Calculated properties

α-FeSi2 in contact with AlP (001)
functional: r²SCAN with HSE06 band edges
remark: this method failed a lab check: a barrier's change between two contacts on one III–V crystal; this method failed a lab check: a barrier's change between two nitrides or other such compounds on Si or Ge
n-type SBH: 0.731 eV
p-type SBH: 1.53 eV

cubic SrO (100) covered by hexagonal AuSn (0001)
functional: r²SCAN+rVV10 with HSE06 band edges
remark: this method failed a lab check: a barrier's change between two metals on one substrate
n-type SBH: 2.50 eV
p-type SBH: 2.27 eV

ErSi in contact with GaP (110)
functional: r²SCAN with HSE06 band edges
remark: this method failed a lab check: a barrier's change between two contacts on one III–V crystal; this method failed a lab check: a barrier's change between two nitrides or other such compounds on Si or Ge; 4f levels left out
n-type SBH: 0.987 eV
p-type SBH: 1.25 eV

I4/mmm In(101) on Fd-3m ZnAl2O4(100), fit 4
functional: r²SCAN+rVV10 with HSE06 band edges
remark: this method failed a lab check: a barrier's change between two metals on one substrate
n-type SBH: 2.22 eV
p-type SBH: 3.82 eV

P63/mmc Ta2AlC(0001) on Fd-3m Ge(110), fit 2
functional: r²SCAN+rVV10 with HSE06 band edges
remark: this method failed a lab check: a barrier's change between two metals on one substrate
n-type SBH: 0.400 eV
p-type SBH: 0.271 eV

orthorhombic AlGaN2 (100) [wurtzite (11-20)] covered by cubic TbZn (110)
functional: r²SCAN+rVV10 with HSE06 band edges
remark: this method failed a lab check: a barrier's change between two metals on one substrate; 4f levels left out
n-type SBH: 1.91 eV
p-type SBH: 2.48 eV

P6/mmm LaGa2(10-12) on Fd-3m C(111), fit 3
functional: r²SCAN+rVV10 with HSE06 band edges
remark: this method failed a lab check: a barrier's change between two metals on one substrate
n-type SBH: 3.98 eV
p-type SBH: 1.32 eV

Be in contact with BeTe (110)
functional: r²SCAN with HSE06 band edges
remark: this method failed a lab check: a barrier's change between two contacts on one III–V crystal; this method failed a lab check: a barrier's change between two nitrides or other such compounds on Si or Ge
n-type SBH: 1.13 eV
p-type SBH: 1.28 eV

Fm-3m Al(111) on Pnma BaBr2(100), fit 2
functional: r²SCAN+rVV10 with HSE06 band edges
remark: this method failed a lab check: a barrier's change between two metals on one substrate
n-type SBH: 1.81 eV
p-type SBH: 3.39 eV

rhombohedral IrF3 (01-12) covered by cubic Ir (111)
functional: r²SCAN+rVV10 with HSE06 band edges
remark: this method failed a lab check: a barrier's change between two metals on one substrate
n-type SBH: 2.26 eV
p-type SBH: 0.972 eV

monolayer antimonene on Ca2N
functional: r²SCAN+rVV10 with HSE06 band edges
remark: the sheet didn't stay whole; this method failed a lab check: a barrier's change between two contacts, against spectra
n-type SBH: 0.582 eV
p-type SBH: 0.888 eV

hexagonal MoTe2 (0001) covered by cubic Pt (111), coincidence cell 2
functional: r²SCAN+rVV10 with HSE06 band edges
remark: this method failed a lab check: a barrier's change between two metals on one substrate
n-type SBH: 0.554 eV
p-type SBH: 0.654 eV
measured: Pt on MoTe2: Schottky barrier for holes = 40 meV (exfoliated channel, flat-band condition, thermionic emission)

tetragonal Dy2O2Te (101) covered by hexagonal ZrB2 (11-20)
functional: r²SCAN+rVV10 with HSE06 band edges
remark: this method failed a lab check: a barrier's change between two metals on one substrate; 4f levels left out
n-type SBH: 0.604 eV
p-type SBH: 1.06 eV

Pnnm NiSb2(110) on Fd-3m ZnGa2O4(110)
functional: r²SCAN+rVV10 with HSE06 band edges
remark: this method failed a lab check: a barrier's change between two metals on one substrate
n-type SBH: 0.920 eV
p-type SBH: 3.50 eV

cubic NaF (100) covered by tetragonal IrO2 (110)
functional: r²SCAN+rVV10 with HSE06 band edges
remark: this method failed a lab check: a barrier's change between two metals on one substrate
n-type SBH: 3.55 eV
p-type SBH: 5.29 eV

cubic Cs2PtCl6 (110) covered by cubic Au (110)
functional: r²SCAN+rVV10 with HSE06 band edges
remark: this method failed a lab check: a barrier's change between two metals on one substrate
n-type SBH: 0.552 eV
p-type SBH: 2.60 eV

cubic BAs (111)B covered by tetragonal TaO2 (110), coincidence cell 2
functional: r²SCAN+rVV10 with HSE06 band edges
remark: this method failed a lab check: a barrier's change between two metals on one substrate
n-type SBH: 1.57 eV
p-type SBH: 0.181 eV

Ag in contact with AlP (001)
functional: r²SCAN with HSE06 band edges
remark: this method failed a lab check: a barrier's change between two contacts on one III–V crystal; this method failed a lab check: a barrier's change between two nitrides or other such compounds on Si or Ge
n-type SBH: 0.889 eV
p-type SBH: 1.37 eV

cubic NaBr (100) covered by cubic Al (100)
functional: r²SCAN+rVV10 with HSE06 band edges
remark: this method failed a lab check: a barrier's change between two metals on one substrate
n-type SBH: 2.45 eV
p-type SBH: 2.88 eV

tetragonal Cu2ZnSiTe4 (001) covered by cubic Ag (100)
functional: r²SCAN+rVV10 with HSE06 band edges
remark: this method failed a lab check: a barrier's change between two metals on one substrate
n-type SBH: 0.357 eV
p-type SBH: 0.521 eV

rhombohedral B (11-20) covered by cubic Al (100)
functional: r²SCAN+rVV10 with HSE06 band edges
remark: this method failed a lab check: a barrier's change between two metals on one substrate
n-type SBH: 1.49 eV
p-type SBH: 0.564 eV

orthorhombic Au2O3 (100) covered by orthorhombic CaTi2O4 (001)
functional: r²SCAN+rVV10 with HSE06 band edges
remark: this method failed a lab check: a barrier's change between two metals on one substrate
n-type SBH: 1.14 eV
p-type SBH: 1.36 eV

1L-PtS2/Au (110) interface
functional: r²SCAN+rVV10 with HSE06 band edges
remark: this method failed a lab check: a barrier's change between two contacts, against spectra
n-type SBH: 0.835 eV
p-type SBH: 1.82 eV

interface between TiN (001) and BeAl2O4 (100) (olivine type)
functional: r²SCAN+rVV10 with HSE06 band edges
n-type SBH: 4.52 eV

trigonal CaSb2O6 (11-20) covered by hexagonal Co (10-11)
functional: r²SCAN+rVV10 with HSE06 band edges
remark: this method failed a lab check: a barrier's change between two metals on one substrate
n-type SBH: 0.775 eV
p-type SBH: 4.03 eV

cubic BN (111)B covered by TaN (10-10) [P-62m], coincidence cell 3
functional: r²SCAN+rVV10 with HSE06 band edges
remark: this method failed a lab check: a barrier's change between two metals on one substrate
n-type SBH: 4.44 eV

1L-WSSe (Se side down)/Au (111) interface
functional: r²SCAN+rVV10 with HSE06 band edges
remark: this method failed a lab check: a barrier's change between two contacts, against spectra
n-type SBH: 1.10 eV
p-type SBH: 0.829 eV

P-421c Pd4Se(100) on Fm-3m SrF2(110)
functional: r²SCAN+rVV10 with HSE06 band edges
remark: this method failed a lab check: a barrier's change between two metals on one substrate
n-type SBH: 3.76 eV
p-type SBH: 5.31 eV

cubic SrTiO3 (110) covered by hexagonal MnAs (10-10), coincidence cell 4
functional: r²SCAN+rVV10 with HSE06 band edges
remark: this method failed a lab check: a barrier's change between two metals on one substrate
n-type SBH: 0.110 eV
p-type SBH: 3.23 eV

Fm-3m Ir(100) on P63mc ZnO(11-20)
functional: r²SCAN+rVV10 with HSE06 band edges
remark: this method failed a lab check: a barrier's change between two metals on one substrate
n-type SBH: 0.123 eV
p-type SBH: 2.40 eV
measured: Ir on ZnO: Schottky barrier for electrons = 0.69 eV ((000-1) face, O-polar, ideality factor 1.58, I-V)

Fm-3m Co2FeAl(100) on Fm-3m Li2O(111)
functional: r²SCAN+rVV10 with HSE06 band edges
remark: this method failed a lab check: a barrier's change between two metals on one substrate
n-type SBH: 3.25 eV
p-type SBH: 3.42 eV

trigonal La2O3 (0001) covered by hexagonal Ti2AlN (0001)
functional: r²SCAN+rVV10 with HSE06 band edges
remark: this method failed a lab check: a barrier's change between two metals on one substrate
n-type SBH: 0.752 eV
p-type SBH: 4.52 eV